Calculated properties

When an H atom (neighbours Ga at 1.51 Å (which has 3 O); nearest O at 2.24 and 2.64 Å) at an O vacancy with one H 4.0 Å away (charge -1; as H on metal; the missing O was bonded to 2 In and 1 Ga; the metals nearest to the vacant site are Zn at 1.7 Å, In at 2.0 Å, In at 2.5 Å, Zn at 3.0 Å and Ga at 3.5 Å) in InGaZnO4 (amorphous, quench rate = 270 K/ps) is calculated with LAK on r2SCAN geometries (remark: such values missed their lab check, which had only other elements; a learned potential made the glass; it may ionize in a larger cell; metals trap two of the electrons, and in HSE06 such forms are almost never as stable as charge +1), the quadrupole coupling C_Q of ²H is 0.101 MHz and the field-gradient asymmetry η is 0.05.
We ran LAK with a full core hole on r2SCAN geometries on an O atom (of a hydroxyl; neighbours Ga at 2.02 Å (which has 5 O), In at 2.17 Å (6 O), In at 2.21 Å (6 O); H at 0.994 Å; 0.99 Å from the defect) at interstitial H (charge +1; as a hydroxyl; nearest metals Ga at 2.4 Å, Ga at 2.6 Å, Ga at 2.6 Å, In at 2.6 Å and In at 2.9 Å) in amorphous In-Ga-Zn oxide (In:Ga:Zn = 3:2:1) (1 eV broadening, energy scale calibrated to ZnO's measured peak) (remark: not checked against measurements; a learned potential made the glass) and found that its peak cross-section of the O K-edge absorption (1st of 4 peaks) is 0.97 Mb, its peak cross-section of the O K-edge absorption (2nd of 4 peaks) is 0.93 Mb, its peak cross-section of the O K-edge absorption (3rd of 4 peaks) is 0.95 Mb and its peak cross-section of the O K-edge absorption (4th of 4 peaks) is 0.76 Mb.
When the reaction Mg-O + H2 → Mg-H + H-O of one molecule with one Mg-O bond in amorphous phase of MgSiO3 (at one 2.01 Å bond picked for a low transition state, with the attacked Mg bonded to 4 O, and the leaving O to 1 Si and 3 Mg at angles of 88°, 91° and 122° to the bond, with the molecule beside it, before it reacts) is calculated with r2SCAN+rVV10 (remark: a learned potential made the glass), the Bader charge of the attacked Mg is 1.68 e, the Bader charge of the leaving O is -1.65 e, the Bader charge of the molecule's attacking H is -0.04 e and the Bader charge of the transferred H is 0.01 e.
We ran transition-state theory with Eckart tunneling on r2SCAN-D4//ωB97X-D3(BJ) on the gas-phase ligand substitution of MoI4 with SiH3N(CH3)2, giving Mo(N(CH3)2)I3 and releasing SiH3I (remark: not checked against measurements) and found that its log10 of the rate constant in cm³ molecule⁻¹ s⁻¹ (100 °C, high-pressure limit) is -21.7, its log10 of the rate constant in cm³ molecule⁻¹ s⁻¹ (200 °C, high-pressure limit) is -20.5, its log10 of the rate constant in cm³ molecule⁻¹ s⁻¹ (300 °C, high-pressure limit) is -19.6 and its log10 of the rate constant in cm³ molecule⁻¹ s⁻¹ (400 °C, high-pressure limit) is -19.0.
We ran HSE06 ΔSCF on r2SCAN geometries on a Zn atom (neighbours O at 1.93, 1.95, 1.97 and 2.06 Å; nearest metal Zn at 2.98 Å; 2.24 Å from the defect) at an O vacancy (charge +2; the missing O was bonded to 1 Ga and 3 Zn; nearest metals Ga at 1.8 Å, Zn at 2.2 Å, Zn at 2.3 Å, Zn at 2.3 Å and Zn at 3.1 Å) in amorphous Ga-Zn oxide (Ga:Zn = 1:2) (remark: not checked against measurements; a learned potential made the glass; without the cell's charged background, about 0.2 eV higher per unit of positive charge) and found that its core-level Zn 2p binding-energy shift (relative to its element's mean in the defect-free film) is 0.55 eV.
When gaseous BF2I (name: difluoroiodoborane) is calculated with binary-encounter-Bethe (BEB) theory on G0W0 levels//ωB97X-D3(BJ) (remark: not checked against measurements), the total electron-impact ionization cross section at 12 eV is 0.422 Å², the total electron-impact ionization cross section at 15 eV is 1.47 Å², the total electron-impact ionization cross section at 20 eV is 3.15 Å², the total electron-impact ionization cross section at 30 eV is 5.82 Å², the total electron-impact ionization cross section at 50 eV is 7.95 Å² and the total electron-impact ionization cross section at 70 eV is 8.46 Å².
When the La_{Hf}-Y_{Zr} associate in HfZrO4 in Pc (polar orthorhombic phase, Hf and Zr in alternate (001) planes, charge 0, atom: O with 1 Zr at 2.07 Å, 1 Hf at 2.15 Å, 1 La at 2.27 Å and 1 Y at 2.30 Å, 2.3 Å from the defect) is calculated with PBEsol ΔSCF on r2SCAN geometries (remark: such values missed their lab check), the core-level O 1s binding-energy shift (relative to the same site in the perfect crystal) is -0.37 eV and the core-level O 1s binding-energy shift (relative to the mean over O's sites in the perfect crystal) is -0.14 eV.
When wurtzite ZnO alloyed with Na and Al at 4.17% and 4.17% of the cation sites, respectively (zero pressure, single Zn44Na2Al2O48 SQS realization, uniform (no nucleation or domain walls) switching through the layered hexagonal structure) is calculated with DFT (PBEsol) (remark: not checked against measurements), the switching barrier is 108.1 meV per formula unit, the energy of the reversed state relative to the start, with the dopants left in place is 1.5 meV per formula unit and the spontaneous polarization (half the charge switched along c) is 85.2 μC/cm².
We ran HSE06-D3//r2SCAN+rVV10 on N2H4 adsorbed on the fluorinated m-ZrO2(-111) surface with a surface F density of 18.0 nm⁻² (non-dissociative adsorption, θ = 0.75 nm⁻²) (remark: not checked against measurements; the surface is metastable, as it has a lower form; a bond of the surface opens) and found that its adsorption energy (negative if bound) is -1.49 eV.
When an O atom (bonded to 1 In, 1 Ga and 1 Zn; to 1 In, 2 Ga and 1 Zn without the defect; 3.02 Å from the defect) at interstitial H (charge +1; as a hydroxyl; nearest metals Zn at 2.4 Å, Zn at 2.4 Å, Zn at 2.5 Å, Ga at 2.6 Å and Zn at 2.6 Å) in a-InGaZnO (In:Ga:Zn = 1:3:6) is calculated with LAK on r2SCAN geometries (remark: such values missed their lab check; a learned potential made the glass), the quadrupole coupling C_Q of ¹⁷O is 3.80 MHz.
We ran DFT (r2SCAN) on amorphous indium gallium zinc oxide (In:Ga:Zn = 1:1:2 in atomic ratio) with interstitial oxygen (site whose q = 0 relaxed structure is a peroxide, cation distances 1.97 Å (Ga) and 2.05 Å (Ga) for one O, 1.92 Å (Ga) and 1.95 Å (Zn) for the other) (remark: a learned potential made the glass; not checked against measurements, and a related check on crystals missed; a single hole may be bound too weakly; one site in one model; includes a lasting rearrangement of the glass; a lower form of another sort isn't counted) and found that its transition level below conduction band (-1/-2) is 1.13 eV and its transition level above valence band (-1/-2) is 0.24 eV.
We ran r2SCAN on HSE06 geometries on In on Ga's site next to interstitial F in wurtzite GaN in P63mc (charge 0, spin 1/2, about C1 symmetry, nucleus: N with 4 Ga at 1.93 to 1.95 Å, 2.77 Å from the atom with the most spin) (remark: this charge is never the stable one) and found that its quadrupole coupling eQVzz/h of ¹⁴N is -0.34 MHz and its net spin on the atom (in its Voronoi cell) is 0.052 electrons.
When the gas-phase dissociation LaH(OEt)2 → LaH(OEt) + OEt is calculated with r2SCAN-D4//ωB97X-D3(BJ) (remark: not checked against measurements; a structure keeps a stray imaginary mode), the bond dissociation energy at 0 K is 4.51 eV.
We ran LAK on r2SCAN geometries on an O atom (neighbours Zn at 2.02 Å (which has 4 O), In at 2.05 Å (4 O), In at 2.07 Å (4 O); 2.67 Å from the defect) at an O vacancy (charge +1; the missing O was bonded to 2 In and 2 Zn; nearest metals Zn at 2.1 Å, In at 2.1 Å, Zn at 2.2 Å, In at 2.3 Å and Ga at 3.7 Å) in a-InGaZnO (In:Ga:Zn = 5:1:6) (remark: not checked against measurements; a learned potential made the glass; the structure isn't a minimum in HSE06; it may ionize in a larger cell; this form is never the stable one in HSE06) and found that its isotropic ¹⁷O hyperfine coupling is -95.0 MHz, its principal ¹⁷O hyperfine value (smallest in size) is -77.0 MHz, its principal ¹⁷O hyperfine value (middle in size) is -77.0 MHz and its principal ¹⁷O hyperfine value (largest in size) is -130 MHz.
We ran r2SCAN+rVV10 on the reaction PH3(g) → PH2* + H* (dissociative adsorption; PH2 goes to the In rest atom and H to the In adatom) at an adatom and the nearest rest atom (bare In and bare In) on clean InN(0001)-(2×2) surface with In adatoms (surface cell area 1.30 nm²) (remark: not checked against measurements; its electronic state is in doubt; the surface has already gained unpaired spins) and found that its adsorption energy before reaction (negative if bound) is -1.02 eV.
We ran DFT (r2SCAN) on the Vac_{O}-H_{i} associate in hafnon (HfSiO4) (q = +1) (remark: such values missed their lab check; the H fills the vacancy; the frozen core may make Si's shifts 10 to 20% too large) and found that its initial-state Si 2p binding-energy shift from the perfect crystal (one atom 1.6 Å from the defect's centre) is 0.57 eV, its initial-state Si 2p binding-energy shift from the perfect crystal (one atom 3.2 Å from the defect's centre) is 0.34 eV and its initial-state Si 2p binding-energy shift from the perfect crystal (one atom 4.0 Å from the defect's centre) is 0.47 eV.